Computed values

When S incorporated on the Se sublattice in Cd2SeTe (R3m, no. 160) (1 out of 7) is calculated with HSE06@PBE, the calculated widest gap near the Fermi level is 0.894 eV and the calculated gap between filled and empty levels is 0.894 eV.